## gas-phase dissociative electron attachment e⁻ + Mo(NtBu)Br2 → Mo(NtBu)Br + Br⁻
PBE0-D3(BJ)//ωB97X-D3(BJ) results
remark: not checked against measurements
0 K thermochemical threshold energy: 0.37 eV